Q: What does r2SCAN give for Cd2SnGeAs4 (I-4)?
A: The mass density is 5.545 g/cm³, the average nearest-neighbor distance ⟨d_NN⟩ is 2.521 angstrom, the cell length a is 6.059 angstrom, the cell parameter along the c axis is 11.68 angstrom, the mean interatomic distance between tin and its 4 nearest neighbouring atoms is 2.623 angstrom and the mean interatomic distance between germanium and its 4 nearest neighbouring atoms is 2.448 angstrom.

Q: What does HSE06+D3 give for BTe (P-3m1)?
A: The mass density is 5.412 g/cm³, the average nearest-neighbor distance ⟨d_NN⟩ is 1.982 angstrom, the cell length a is 3.548 angstrom, the cell parameter along the c axis is 7.793 angstrom and the mean distance d_avg of the 3 nearest atoms from the Te site is 2.285 angstrom.